## W3Rh5 in Amm2, at 6 GPa
PET-OMat-S (machine-learned potential) results
remark: without LO-TO splitting
highest Γ-point phonon frequency: 257 cm^-1

## Al4ScLuS8 in C2/m, monoclinic, lattice fixed to that of LuScIn4S8
PET-MAD-S 1.6 (machine-learned potential) results
remark: without LO-TO splitting
highest Γ-point phonon frequency: 285 cm^-1

## ordered In0.4Ga0.6P0.6As0.4 in R3m, rhombohedral, ε_biax = +1.5% in the (11-20) plane, all other strains zero
MACE-MPA-0+D3(BJ) (machine-learned potential) results
remark: without LO-TO splitting
highest Γ-point phonon frequency: 349 cm^-1

## SnCdNaRbCl6 in R3, rhombohedral
PBEsol results
remark: without LO-TO splitting
highest Γ-point phonon frequency: 254 cm^-1